Calculated properties

| crystal | space group | system | theory | result |
|---|---|---|---|---|
| elpasolite Rb2KGaF6 | Fm-3m | - | DFT (PBEsol) | calculated lowest direct band-gap energy E_dir 6.072 eV |
| CoSn2 | I4/mcm | +3% uniaxial strain along [110], other dimensions held | CHGNet 0.3.0 (machine-learned potential) | total energy per atom referenced to zero strain 4.793 meV per atom; axial stress under uniaxial loading (tensile positive) 2.599 GPa |